Ir(111) surface with a 1/4 ML (2×2) oxygen overlayer in fcc hollow sites, surface Ir atom (bonded to 9 Ir, and to Br of the adsorbate; 1.2 Å below the adsorbate-free surface's top heavy atom; one of 2 alike) beside intact adsorbed TiBr4, θ = 0.98 nm⁻²
functional: r2SCAN ΔSCF on r2SCAN+rVV10 geometries
remark: its lab check passed, but had no case like this; at best metastable, as a reacted form is lower; a bond of the surface opens
Ir 4f7/2 binding energy (referenced to the Fermi level, calibrated to one measured line): 60.43 eV
E$_{B}$(Ir 4f7/2) − E$_{B}$(substrate Ir 4f7/2): -0.38 eV
initial-state term of ΔE$_{B}$(Ir 4f7/2) relative to the substrate line: -0.42 eV
screening component of the substrate-referenced iridium 4f7/2 binding-energy shift: 0.04 eV

hydroxylated monoclinic HfO2(-111), with 2.3 terminal OH and 2.3 bridging OH per nm², band of the torsion of OH bonded to Hf (mixed with the Hf-O stretch of OH bonded to Hf; one mode per cell) at the reacting site before the step O-H* + AlMe3 → O-AlMe2* + CH4, 1.3 nm² cell
functional: r2SCAN+rVV10
contribution of the assigned motion to the band: 62 %

monoclinic ZrO2 (P21/c), Cl on O's site next to interstitial F, charge -1, spin 1/2, on the O site with 3 Zr at a mean 2.09 Å, about C1 symmetry, nucleus: Zr with 7 O at 2.04 to 2.35 Å and 1 Cl at 3.26 Å, 4.01 Å from the atom with the most spin
functional: r2SCAN on HSE06 geometries
remark: hardly checked against measurements for such a metal; the orbital term is left out, and may be large; the isotropic part lacks core polarization; in a test radical the isotropic part was over 25% off the all-electron value
Zr-91 spin-dipolar hyperfine constant A$_{dip}$ (A∥ = A$_{iso}$ + 2A_dip): 0.99 MHz

amorphous Ga-Zn oxide (Ga:Zn = 5:1), O atom (bonded to 4 Ga; 2.84 Å from the defect) at an O vacancy (charge +2; the missing O was bonded to 3 Ga; nearest metals Ga at 1.7 Å, Ga at 2.4 Å, Ga at 2.7 Å, Ga at 2.9 Å and Ga at 3.2 Å)
functional: HSE06 on r2SCAN geometries
remark: such values missed their lab check; a learned potential made the glass
¹⁷O quadrupole coupling C_Q (eQV_zz/h): 2.57 MHz

pristine Mo(110), band of the wag of CH2 bonded to two Mo and N (mixed with the rock of CH3 bonded to N; one mode per cell) at the reacting site after the step NMe2* → MeN=CH2* + H* (earlier: NMe2 is adsorbed alone), supercell cross-section 1.1 nm²
functional: r2SCAN+rVV10
remark: such values missed their lab check in r2SCAN+rVV10; the product may have lower forms
harmonic frequency: 1211 1/cm

W_Mo defect in freestanding single-layer 2H-MoS$_{2}$ at +4% biaxial strain
functional: hybrid DFT (HSE06)
remark: such sites, shapes and spins missed their lab check
net spin polarization N_↑ − N_↓ in the 0 charge state: 0.0 Bohr magnetons
minimum W–S distance for defect charge 0: 2.42 angstrom
net atomic charge of W from Bader analysis, charge state 0: 1.56 e

4H-SiC (P6$_{3}$mc, no. 186), complex of a Ga atom occupying a Si lattice site and a C interstitial, 4H polytype, charge +1, on the Si site with 4 C at 1.89 to 1.90 Å and the C site with 4 Si at 1.89 Å, atom: C with 1 C at 1.25 Å, 1 Si at 1.80 Å and 1 Ga at 2.07 Å, part of the defect
functional: r2SCAN ΔSCF
remark: such values missed their lab check; less sure, as charge may have moved towards the hole
C 1s core-level shift with respect to the site-averaged pristine bulk value: 1.96 eV
screening contribution to the C 1s binding-energy shift vs. the carbon site average in the pristine crystal: -0.48 eV

isolated Mn adatom at the A-type step (square microfacet) of Hf(0001)
functional: r2SCAN+rVV10
remark: this method missed its lab check on metal adatoms; the program warned about an electronic state; functionals disagree on its spin; the slab's magnetism may be an artefact
adsorption energy at the step foot, relative to the free atom (negative = bound): -3.724 eV

α-cristobalite SiO$_{2}$(101) with 4.9 single Si-OH groups per nm², reaction Co(CO)3(NO) → Co(CO)2(NO)* + CO (neutral ligand's displacement), periodic surface cell, 1.63 nm²
functional: r2SCAN+rVV10
remark: not checked against measurements
adsorption energy prior to reaction, negative for binding: -0.51 eV
energy of the separated products relative to the separated reactants: 0.86 eV
reaction energy ΔE, separated reactants → adsorbed products (before desorption): 0.67 eV
desorption energy E$_{des}$ (gaseous product): 0.19 eV

In-Zn-O in the amorphous phase (In:Zn at. ratio 1:5), O atom (bonded to 2 In and 2 Zn; 3.59 Å from the defect) at an O vacancy holding one H (charge +1; as H on metal; the missing O was bonded to 1 In and 3 Zn; nearest metals In at 2.0 Å, Zn at 2.1 Å, Zn at 2.3 Å, Zn at 3.1 Å and Zn at 3.2 Å)
functional: DFT (r2SCAN)
remark: such values missed their lab check; a learned potential made the glass
¹⁷O quadrupole coupling C_Q (eQV_zz/h): 3.74 MHz
η$_{Q}$: 0.53

sapphire (Al$_{2}$O$_{3}$), complex of a Cl atom occupying an O lattice site and a Si atom occupying an Al lattice site, charge +1, spin 1/2, about C1 symmetry, nucleus: O with 3 Al at 1.81 to 1.92 Å, 2.46 Å from the atom with the most spin
functional: PBEsol on HSE06 geometries
remark: this charge is never the stable one
isotropic ¹⁷O HFCC: -42.9 MHz
uniaxial hyperfine constant b of the oxygen-17 nucleus (A∥ = a + 2b): -7.97 MHz
¹⁷O C$_{Q}$: 2.58 MHz
net spin within the atom's Voronoi cell: 0.064 electrons

wet-etch step cleaving the Si-H bond of Si(GeH$_{3}$)$_{3}$-H (SiGe cluster model) with HF$_{2}$⁻ and NH$_{4}$⁺ in water, 3 more waters included explicitly, 1 mol dm⁻³ etchant with its components already associated, proceeds associatively
functional: ωB97M-V/SMD//B3LYP-D4
remark: this method missed its lab check; no saddle was found, so a constrained structure stands in for it
electronic energy change from the isolated reactants to the first TS (silicon–fluorine bond formation and hydrogen transfer): 18.6 kJ/mol

CH$_{3}$O-precovered (7.9 nm⁻²), Si-terminated TaSi$_{2}$(10$\bar{1}$2) with adsorbed SiHCl$_{3}$, cell cross-section 1.53 nm^2
functional: rev-vdW-DF2
remark: the surface itself rearranges; the layer rearranges into a lower form than its reference; an adsorbed state may be short-lived; the layer has a lower arrangement that the search missed; the search may have missed a lower arrangement of the layer; may include a further rebuilding of the surface
max. Cl-Si bond length (adsorbate): 2.06 angstrom
adsorbate Si–H bond length: 1.48 angstrom

interstitial H near the interface of HfO2 on GaN(0001), 0.1 Å into the GaN from interface 2, the N face, (000-1), of GaN against HfO2, bonded to 1 N at charge +1, bonded to 2 Hf at charge -1
functional: TASK
remark: one site in one model; one charge is only metastable; the H stays a proton, with its electrons on the stack's own atoms; the same calculation in HSE06 missed its lab check
+1/0 CTL relative to the GaN VBM: 3.42 eV

Ga-Zn-O in the amorphous phase (Ga:Zn at. ratio 2:1), Zn atom (bonded to 4 O at 1.88 to 2.03 Å), quenched structure 6, no defects
functional: LAK on r2SCAN geometries
remark: such values missed their lab check; a learned potential made the glass
zinc-67 quadrupolar coupling C_Q: -23.4 MHz

ferroelectric orthorhombic (Pca2_1) HfO$_{2}$(001) sandwiched between RhAl(110) electrodes under short-circuit conditions, 8 cation planes thick, CsCl-type RhAl strained to fit the film, abrupt single-domain model, polarization counted from cubic fluorite, polarized from bottom to top, with one O moved from the film's outermost layer into the electrode at the top interface, one per 79 Å², neutral cell
functional: LDA on r2SCAN+rVV10 geometries
remark: the same calculation in r2SCAN+rVV10 missed its lab check; an electrode reconstructed
energy to transfer that O atom into the electrode: 2.69 eV

the reaction AlH(CH3)2* → AlH(CH3)* + CH3* on Al/Rh-terminated RhAl(110) precovered with 15.8 Al per nm², 1.01 nm² cell
functional: rev-vdW-DF2
remark: this method missed its lab check on clean surfaces' barriers; the surface itself rearranges; the clean surface's value is doubtful
TS energy shift, covered minus clean surface, gas-referenced: 0.72 eV

surface reaction SiHOC(CF$_{3}$)(CHC(CF$_{3}$)(O))(ads) → hfac(ads) + SiH(ads) on Rh(100), hfac: hexafluoroacetylacetonate
functional: r2SCAN+rVV10//rev-vdW-DF2
remark: not checked against measurements
surface reaction energy ΔE, each adsorbate in its own cell: -0.47 eV

Al7BN8 (Cm), K on Al's site, an ordered alloy, on the 4b site with 4 N neighbours at a mean 1.90 Å
functional: hybrid DFT (HSE06)
remark: this charge state isn't settled
d$_{NN}$(K–N) at q = +4: 2.43 angstrom
distance of the K atom from the lattice site, charge +4: 1.84 angstrom
d$_{NN}$(K–N) at q = +2: 2.24 angstrom
distance of the K atom from the lattice site, charge +2: 0.98 angstrom
d$_{NN}$(K–N) at q = -1: 2.29 angstrom
distance of the K atom from the lattice site, charge -1: 0.37 angstrom

(0001) face of β-Si$_{3}$N$_{4}$ bearing 6.0 NH$_{2}$ and 6.0 NH per 100 Å², reaction Ta-N-H* + TaCl5 → Ta-N-TaCl4* + HCl (next cycle's ligand exchange; following N-H* + TaCl5 → N-TaCl4* + HCl and then N-TaCl4* + NH3 → N-TaCl3(NH2)* + HCl and then N-TaCl3(NH2)* + NH3 → N-TaCl2(NH2)2* + HCl and then N-TaCl2(NH2)2* + NH3 → N-TaCl(NH2)3* + HCl and then N-TaCl(NH2)3* + NH3 → N-Ta(NH2)4* + HCl; the grafted Ta is bonded to one NH of the surface), slab area 1.50 nm² per cell
functional: r2SCAN+rVV10
zero-point energy correction to the adsorption energy before reaction: 0.01 eV
ΔE$_{ZPE}$ of reaction, separated products minus separated reactants: -0.14 eV

MgZnO2 (Pmc21) with F on 1.56% of the O sites (6.6×10²⁰ cm⁻³), ordered alloy, periodic array of neutral dopants, site beside 2 Mg and 2 Zn, at the undoped r2SCAN lattice, site symmetry m, no spin-orbit coupling
functional: TASK on r2SCAN geometries
remark: not checked against measurements; another form is close in energy, and other methods may prefer it
electron–dopant scattering potential (rms matrix element × cell volume) for states 0.56 Å⁻¹ apart and 0.78 eV from the band edge: 110 eV Å³

intermediate of the gas-phase addition Ta((CH3)3CN)(N(CH3)2)3 + BCl3 → Ta(BCl2NC(CH3)3)(N(CH3)2)3Cl, singlet state, old and new bonds both present
functional: ωB97X-D3(BJ)
ΔS with respect to the free reactants at 298 K and 1 bar: -205.4 J/(mol K)
sum of Hirshfeld atomic charges Σq over the fragment from reactant 1: 0.29 e

O vacancy near the interfaces of Al$_{2}$O$_{3}$ over SiO$_{2}$ on Si(001), lower Si(001)/a-SiO$_{2}$ interface (interface 4), 1.4 Å into the a-SiO$_{2}$, site bonded to 2 Si
functional: HISS
remark: one site in one model; shallow levels aren't counted; includes a wider rearrangement of the stack
charge state of lowest formation energy with E$_{F}$ at the silicon valence band edge: 2 e
stable charge q with the Fermi energy at the bottom of the Si conduction band: 0.00 e

AlN(10$\bar{1}$0) with each surface Al terminated by one F and each surface N by one H, etch step *Al + *NH2 + HCl(g) → *Al-Cl + NH3(g) (HCl turning NH2 into NH3; once the site has reacted with 1 HCl), supercell cross-section 0.93 nm²
functional: rev-vdW-DF2//r2SCAN+rVV10
remark: not checked against measurements
pre-reaction adsorption energy (negative = favorable): -0.35 eV

beta-Ga2O3 (C2/m), Al on Ga's site next to interstitial Li, charge +1, on the Ga site with 6 O at 1.94 to 2.07 Å, atom: Al with 6 O at 1.87 to 1.99 Å, part of the defect
functional: PBEsol ΔSCF on r2SCAN geometries
remark: such values missed their lab check, which had only other elements
Al 2p XPS chemical shift vs. Al on the Ga site (q = 0): 0.39 eV

PtF$_{6}$* + H* -> PtF$_{5}$* + HF* on Pt (111)
functional: harmonic transition-state theory on optB88-vdW//rev-vdW-DF2
remark: the same calculation in rev-vdW-DF2 missed its lab check on barriers; the path may rise further; only an estimate, as no saddle converged
log10(k$_{f}$/s⁻¹) at 200 °C, per site at unit coverages: 8.5
log10(k$_{f}$/s⁻¹) at 300 °C, per site at unit coverages: 9.3
log10(k$_{f}$/s⁻¹) at 400 °C, per site at unit coverages: 9.9
log10 of the reverse rate coefficient in s⁻¹ per surface site at 300 °C, for unit coverages of the reacting species: 0.3

Mo3Si (Pm-3n), S migration by the interstitial mechanism, at the highest saddle for diffusion in three dimensions, S next to 3 Mo and 2 Si
functional: DFT (r2SCAN)
partial charge on sulfur from Bader analysis: -1.24 e
volume of the S atom's Bader basin: 14.1 Å3

HfO$_{2}$ with the monoclinic P21/c structure and dual cation substitution by Ba (3.12%) and W (3.12%), zero pressure, one Hf$_{30}$BaWO$_{64}$ SQS
functional: r2SCAN+rVV10
effective CN of Ba: 6.6
average length of bonds to Ba: 2.469 angstrom
effective CN of Hf: 6.7
average length of bonds to Hf: 2.127 angstrom
effective CN of W: 6.3
average length of bonds to W: 1.975 angstrom

interstitial O in the SiO$_{2}$/Si(110) interface region, 5.7 Å into amorphous SiO$_{2}$ from interface 2, bonded to 1 H + 1 O at charge 0 and to 1 H + 1 Si at charge -2
functional: hybrid DFT (HSE06)
remark: one site in one model; the defect moves or rebonds away from this site; this method missed its lab check
A$_{iso}$(17O) of the atom with the highest spin population, q = -1: -41.1 MHz

gas-phase oxidative addition of SiH$_{2}$Cl$_{2}$ at Ir(C$_{2}$H$_{4}$)(acac) to form IrH(SiHCl$_{2}$)(C$_{2}$H$_{4}$)(acac), acac: acetylacetonate
functional: ωB97X-D3(BJ)
Hirshfeld partial charge on the Ir atom of the first reactant: 0.18 e
second reactant's reacting Si–H bond length: 1.47 angstrom
second-reactant Mayer bond order for the Si–H bond that undergoes reaction: 0.94
silicon partial charge in reactant 2 (Hirshfeld scheme): 0.35 e

wurtzite GaN (P63mc), Mn on Ga's site next to O on N's site, in its lowest form at each charge
functional: DD-r2SCAN
remark: not checked against measurements
minimum principal component of the elastic dipole tensor, charge state +1, Fermi level at the valence band maximum (positive for expansion): -4.5 eV
elastic dipole tensor, middle principal component, q = +1, E$_{F}$ at VBM, positive if the defect expands the lattice: 5.5 eV
largest eigenvalue of the defect force-dipole tensor at charge +1, with the Fermi level at the valence band edge (positive when the defect expands the lattice): 6.8 eV

free-standing 1T-SnS$_{2}$ monolayer with Ga replacing Sn beside a V_S
functional: dielectric-dependent range-separated hybrid r2SCAN
remark: the defect holds the carrier little better than the perfect sheet does; such values missed their lab check
(+/2+) thermodynamic transition level above the valence band edge: 0.02 eV
(+/2+) thermodynamic transition level below the conduction band edge: 3.57 eV
(+2/+1) transition level referenced to vacuum: -8.01 eV